Within r2SCAN, tetragonal Au₂TaAl in P4mm is found to have a mean ε2 over 800–2500 nm (interband only, no Drude term) of 32.

hexagonal Sc₃NiIr₂Al₃ in P6̄2m was studied in r2SCAN, where its avg. Bader charge (Sc) equals 1.60 e, its avg. Bader charge (Ni) equals -3.16 e, its avg. Bader charge (Ir) equals -2.96 e and its avg. Bader charge (Al) equals 1.43 e.